Simulation summary

Task: estimate the HSE06+SOC result for electron transport in F1 O3 Tc1 (space group P2_1/c).
Answer: S (300 K, doping 1e+18 cm⁻³) -702 uV/K, S (300 K, doping 1e+19 cm⁻³) -504 uV/K, S (300 K, doping 1e+20 cm⁻³) -308 uV/K and S (300 K, doping 1e+21 cm⁻³) -132 uV/K

Task: estimate the r2SCAN+SOC result for electron transport in Bi2 F2 O9 Rb2 Se3 (space group Cm).
Answer: S (300 K, doping 1e+18 cm⁻³) -494 uV/K, S (300 K, doping 1e+19 cm⁻³) -301 uV/K, S (300 K, doping 1e+20 cm⁻³) -142 uV/K and S (300 K, doping 1e+21 cm⁻³) -58 uV/K